## β-AlGaO<sub>3</sub>/β-In<sub>0.25</sub>Al<sub>0.75</sub>GaO<sub>3</sub> heterojunction, pseudomorphic on β-Ga<sub>2</sub>O<sub>3</sub>(−201)
a dielectric-dependent hybrid + spin-orbit coupling results
remark: this method failed a lab check: barrier for holes
valence-band offset (β-AlGaO3 minus β-In0.25Al0.75GaO3): -0.238 eV

## BiAlO<sub>3</sub>/LaAlO<sub>3</sub> heterojunction, pseudomorphic on LaAlO<sub>3</sub>(001)
a dielectric-dependent hybrid + spin-orbit coupling results
valence-band offset (BiAlO<sub>3</sub> minus LaAlO<sub>3</sub>): 0.998 eV
calculated bandgap of BiAlO<sub>3</sub>: 2.917 eV
calculated bandgap of LaAlO<sub>3</sub>: 5.680 eV

## BiYO<sub>3</sub>/LaLuO<sub>3</sub> heterojunction, pseudomorphic on BiYO<sub>3</sub>(001)
a dielectric-dependent hybrid + spin-orbit coupling results
valence-band offset (BiYO<sub>3</sub> minus LaLuO<sub>3</sub>): 0.560 eV
calculated bandgap of BiYO<sub>3</sub>: 3.640 eV
calculated bandgap of LaLuO<sub>3</sub>: 6.497 eV

## Mg<sub>0.1875</sub>Cd<sub>0.125</sub>Zn<sub>0.6875</sub>O/ZnO heterojunction, pseudomorphic on ZnO(10−10)
HSE06 + spin-orbit coupling results
remark: this method failed a lab check: barrier for holes
valence-band offset (Mg<sub>0.1875</sub>Cd<sub>0.125</sub>Zn<sub>0.6875</sub>O minus ZnO): -0.136 eV

## PbHfO3/KTaO3 on KTaO3(001)
a dielectric-dependent hybrid + spin-orbit coupling results
valence-band offset (PbHfO<sub>3</sub> minus KTaO<sub>3</sub>): 0.901 eV
calculated bandgap of PbHfO<sub>3</sub>: 3.048 eV
calculated bandgap of KTaO<sub>3</sub>: 3.775 eV

## In<sub>0.125</sub>Al<sub>0.25</sub>Ga<sub>0.625</sub>As<sub>0.25</sub>P<sub>0.25</sub>Sb<sub>0.5</sub>/Hg<sub>0.25</sub>Zn<sub>0.375</sub>Mg<sub>0.375</sub>S<sub>0.4375</sub>Se<sub>0.5625</sub> heterojunction, pseudomorphic on InP(110)
HSE06 + spin-orbit coupling results
valence-band offset (In<sub>0.125</sub>Al<sub>0.25</sub>Ga<sub>0.625</sub>As<sub>0.25</sub>P<sub>0.25</sub>Sb<sub>0.5</sub> minus Hg<sub>0.25</sub>Zn<sub>0.375</sub>Mg<sub>0.375</sub>S<sub>0.4375</sub>Se<sub>0.5625</sub>): 1.285 eV
calculated bandgap of In<sub>0.125</sub>Al<sub>0.25</sub>Ga<sub>0.625</sub>As<sub>0.25</sub>P<sub>0.25</sub>Sb<sub>0.5</sub>: 1.158 eV
calculated bandgap of Hg<sub>0.25</sub>Zn<sub>0.375</sub>Mg<sub>0.375</sub>S<sub>0.4375</sub>Se<sub>0.5625</sub>: 1.880 eV

## PbHfO<sub>3</sub>/Ba<sub>0.5</sub>Pb<sub>0.5</sub>Sn<sub>0.5</sub>Ti<sub>0.5</sub>O<sub>3</sub> heterojunction, pseudomorphic on Ba<sub>0.5</sub>Pb<sub>0.5</sub>Sn<sub>0.5</sub>Ti<sub>0.5</sub>O<sub>3</sub>(001)
a dielectric-dependent hybrid + spin-orbit coupling results
valence-band offset (PbHfO<sub>3</sub> minus Ba<sub>0.5</sub>Pb<sub>0.5</sub>Sn<sub>0.5</sub>Ti<sub>0.5</sub>O<sub>3</sub>): 0.583 eV
calculated bandgap of PbHfO<sub>3</sub>: 3.416 eV
calculated bandgap of Ba<sub>0.5</sub>Pb<sub>0.5</sub>Sn<sub>0.5</sub>Ti<sub>0.5</sub>O<sub>3</sub>: 4.089 eV

## GaSb<sub>0.6875</sub>P<sub>0.3125</sub>/AlSb<sub>0.5625</sub>P<sub>0.4375</sub> heterojunction, pseudomorphic on InP(001)
HSE06 + spin-orbit coupling results
valence-band offset (GaSb0.6875P0.3125 minus AlSb0.5625P0.4375): 0.562 eV
calculated bandgap of AlSb0.5625P0.4375: 1.367 eV

## LaSc0.75Al0.25O3/YLuO3 heterojunction, pseudomorphic on LaSc0.75Al0.25O3(001)
a dielectric-dependent hybrid + spin-orbit coupling results
valence-band offset (LaSc0.75Al0.25O3 minus YLuO3): -0.282 eV
calculated bandgap of LaSc0.75Al0.25O3: 6.285 eV
calculated bandgap of YLuO<sub>3</sub>: 6.343 eV

## Pb0.5Sr0.5SnO3/BiY0.5Sc0.5O3 heterojunction, pseudomorphic on BiY0.5Sc0.5O3(001)
a dielectric-dependent hybrid + spin-orbit coupling results
valence-band offset (Pb0.5Sr0.5SnO3 minus BiY0.5Sc0.5O3): -0.397 eV
calculated bandgap of Pb0.5Sr0.5SnO3: 3.124 eV
calculated bandgap of BiY0.5Sc0.5O3: 3.568 eV

## LaScO3/PbSnO3 on PbSnO3(001)
a dielectric-dependent hybrid + spin-orbit coupling results
valence-band offset (LaScO<sub>3</sub> minus PbSnO<sub>3</sub>): -0.671 eV
calculated bandgap of LaScO<sub>3</sub>: 6.150 eV
calculated bandgap of PbSnO<sub>3</sub>: 3.003 eV

## Cd<sub>0.1875</sub>Mg<sub>0.8125</sub>S<sub>0.3125</sub>Te<sub>0.6875</sub>/GaSb heterojunction, pseudomorphic on GaSb(110)
HSE06 + spin-orbit coupling results
valence-band offset (Cd<sub>0.1875</sub>Mg<sub>0.8125</sub>S<sub>0.3125</sub>Te<sub>0.6875</sub> minus GaSb): -1.495 eV
calculated bandgap of Cd<sub>0.1875</sub>Mg<sub>0.8125</sub>S<sub>0.3125</sub>Te<sub>0.6875</sub>: 2.420 eV
calculated bandgap of GaSb: 0.593 eV

## Bi<sub>0.5</sub>La<sub>0.5</sub>ScO<sub>3</sub>/LaInO<sub>3</sub> heterojunction, pseudomorphic on LaInO<sub>3</sub>(001)
a dielectric-dependent hybrid + spin-orbit coupling results
valence-band offset (Bi0.5La0.5ScO3 minus LaInO3): 0.476 eV
calculated bandgap of Bi0.5La0.5ScO3: 3.857 eV
calculated bandgap of LaInO<sub>3</sub>: 4.780 eV

## PbHf0.75Sn0.25O3/KTa0.75Nb0.25O3 on NdScO3(001)
a dielectric-dependent hybrid + spin-orbit coupling results
valence-band offset (PbHf<sub>0.75</sub>Sn<sub>0.25</sub>O<sub>3</sub> minus KTa<sub>0.75</sub>Nb<sub>0.25</sub>O<sub>3</sub>): 0.722 eV
calculated bandgap of PbHf<sub>0.75</sub>Sn<sub>0.25</sub>O<sub>3</sub>: 3.080 eV
calculated bandgap of KTa<sub>0.75</sub>Nb<sub>0.25</sub>O<sub>3</sub>: 3.395 eV

## Zn<sub>0.625</sub>Mg<sub>0.375</sub>O/Zn<sub>0.8125</sub>Mg<sub>0.1875</sub>O heterojunction, pseudomorphic on ZnO(0001)
HSE06 + spin-orbit coupling results
remark: this method failed a lab check: barrier for holes
valence-band offset (Zn0.625Mg0.375O minus Zn0.8125Mg0.1875O): -0.192 eV

## Al<sub>0.125</sub>Ga<sub>0.875</sub>As<sub>0.5625</sub>P<sub>0.4375</sub>/ZnS<sub>0.375</sub>Se<sub>0.25</sub>Te<sub>0.375</sub> heterojunction, pseudomorphic on Ge(110)
HSE06 + spin-orbit coupling results
valence-band offset (Al<sub>0.125</sub>Ga<sub>0.875</sub>As<sub>0.5625</sub>P<sub>0.4375</sub> minus ZnS<sub>0.375</sub>Se<sub>0.25</sub>Te<sub>0.375</sub>): 0.260 eV
calculated bandgap of Al<sub>0.125</sub>Ga<sub>0.875</sub>As<sub>0.5625</sub>P<sub>0.4375</sub>: 1.731 eV
calculated bandgap of ZnS<sub>0.375</sub>Se<sub>0.25</sub>Te<sub>0.375</sub>: 2.086 eV

## Zn<sub>0.8125</sub>Mg<sub>0.1875</sub>O/ZnO heterojunction, pseudomorphic on Cd<sub>0.0625</sub>Zn<sub>0.9375</sub>O(0001)
HSE06 + spin-orbit coupling results
remark: this method failed a lab check: barrier for holes
valence-band offset (Zn0.8125Mg0.1875O minus ZnO): -0.124 eV

## BaTiO<sub>3</sub>/Ag<sub>0.5</sub>K<sub>0.5</sub>NbO<sub>3</sub> heterojunction, pseudomorphic on BaTiO<sub>3</sub>(001)
a dielectric-dependent hybrid + spin-orbit coupling results
valence-band offset (BaTiO3 minus Ag0.5K0.5NbO3): -0.116 eV
calculated bandgap of BaTiO<sub>3</sub>: 3.187 eV
calculated bandgap of Ag0.5K0.5NbO3: 2.712 eV

## LaSc0.25Ga0.75O3/PbTi0.5Hf0.5O3 heterojunction, pseudomorphic on LaSc0.25Ga0.75O3(001)
a dielectric-dependent hybrid + spin-orbit coupling results
valence-band offset (LaSc0.25Ga0.75O3 minus PbTi0.5Hf0.5O3): -1.039 eV
calculated bandgap of LaSc0.25Ga0.75O3: 6.467 eV
calculated bandgap of PbTi0.5Hf0.5O3: 3.151 eV

## β-Ga<sub>2</sub>O<sub>3</sub>/β-AlGa<sub>0.5</sub>In<sub>0.5</sub>O<sub>3</sub> heterojunction, pseudomorphic on β-Ga<sub>2</sub>O<sub>3</sub>(001)
a dielectric-dependent hybrid + spin-orbit coupling results
remark: this method failed a lab check: barrier for holes
valence-band offset (β-Ga2O3 minus β-AlGa0.5In0.5O3): -0.065 eV

## Ba0.5Ca0.5SnO3/PbZrO3 on Ba0.5Ca0.5SnO3(001)
a dielectric-dependent hybrid + spin-orbit coupling results
valence-band offset (Ba<sub>0.5</sub>Ca<sub>0.5</sub>SnO<sub>3</sub> minus PbZrO<sub>3</sub>): -1.532 eV
calculated bandgap of Ba<sub>0.5</sub>Ca<sub>0.5</sub>SnO<sub>3</sub>: 4.005 eV
calculated bandgap of PbZrO<sub>3</sub>: 3.384 eV

## SrSn<sub>0.75</sub>Hf<sub>0.25</sub>O<sub>3</sub>/KTaO<sub>3</sub> heterojunction, pseudomorphic on SrZrO<sub>3</sub>(001)
a dielectric-dependent hybrid + spin-orbit coupling results
valence-band offset (SrSn0.75Hf0.25O3 minus KTaO3): -0.615 eV
calculated bandgap of SrSn0.75Hf0.25O3: 5.079 eV
calculated bandgap of KTaO<sub>3</sub>: 3.526 eV

## PbTiO<sub>3</sub>/Pb<sub>0.5</sub>Sr<sub>0.5</sub>TiO<sub>3</sub> heterojunction, pseudomorphic on SrTiO<sub>3</sub>(001)
a dielectric-dependent hybrid + spin-orbit coupling results
valence-band offset (PbTiO3 minus Pb0.5Sr0.5TiO3): 0.052 eV
calculated bandgap of PbTiO<sub>3</sub>: 2.410 eV
calculated bandgap of Pb0.5Sr0.5TiO3: 2.535 eV

## BaTi<sub>0.5</sub>Sn<sub>0.5</sub>O<sub>3</sub>/LaScO<sub>3</sub> heterojunction, pseudomorphic on KTaO<sub>3</sub>(001)
a dielectric-dependent hybrid + spin-orbit coupling results
valence-band offset (BaTi0.5Sn0.5O3 minus LaScO3): -0.306 eV
calculated bandgap of BaTi0.5Sn0.5O3: 5.019 eV
calculated bandgap of LaScO<sub>3</sub>: 6.200 eV